Simulation summary

| compound | space group | system | functional | result |
|---|---|---|---|---|
| VPd | Pnma, No. 62 | - | DFT-r2SCAN | V/N 14 Å³/atom |
| CoNi3Cu2 | - | (0001) surface slab, about 12 Å thick | PBEsol+DMFT | largest paramagnetic-state d-shell local moment at long times 1.664 μB; largest unscreened (instantaneous) d-shell local moment 1.859 μB |